First-principles data

r²SCAN run on Co₂HfAl in Fm3̄m finished: shear modulus = 108 GPa, Young's modulus = 265 GPa, Poisson ratio = 0.23, density = 9.80 g/cm³, hydrostatic bulk modulus = 162 GPa, universal anisotropy index = 0.07
r2SCAN+rVV10 shifted to the HSE06 gap run on C₁₅H₂₁NO₂ in P1̄ finished: onset of direct absorption at 1 per μm = 5.62 eV, calculated onset above band gap = 0.01 eV, onset of direct absorption at 10 per μm = 5.76 eV, direct absorption at 589 nm = 0.00 per μm, efficiency of an ideal solar cell 0.5 μm thick by direct absorption = 0.0 %
r2SCAN+rVV10 run on PdPtSe4 in C2/m finished: permittivity at 633 nm (ε1) = 1.3, permittivity at 633 nm (ε2) = 25
r²SCAN run on MoPt12Cu3 in P4/mmm finished: states at Fermi level with spin-orbit coupling = 0.82 per eV per atom
r²SCAN run on Ag2Al3 in R-3m finished: permittivity at 633 nm (ε1) = -23, permittivity at 633 nm (ε2) = 22
r²SCAN run on Nb₃Ir₂Pt in P4/mmm finished: bulk modulus = 264 GPa
r2SCAN+rVV10 run on In₄HfTe₄ in R3̄ finished: mean Bader charge (In) = 0.47 e, mean Bader charge (Hf) = 1.77 e, mean Bader charge (Te) = -0.92 e
r²SCAN run on V₆PtGa₅ in Immm finished: formation energy = -0.42 eV/atom
r²SCAN run on RbTcO₃ in P1̄ finished: mean Bader basin volume (Rb) = 27.2 Å³, mean Bader basin volume (Tc) = 11.3 Å³, mean Bader basin volume (O) = 17.4 Å³
r²SCAN run on Rh₂In₅ in C2/m finished: nearest neighbours (Rh–In) = 2.67 Å
r²SCAN run on Sc4CoRh2Zn in R-3m finished: nearest neighbours (Sc–Co) = 2.72 Å, nearest neighbours (Sc–Rh) = 2.74 Å, nearest neighbours (Sc–Zn) = 2.82 Å
r²SCAN run on ScAmSe₃ in Cmcm finished: field gradient Vzz (Sc) = -1.48 ×10²¹ V/m², field gradient's asymmetry (Sc) = 0.31, quadrupole coupling size (Sc) = 7.89 MHz, highest NQR line (Sc) = 1.67 MHz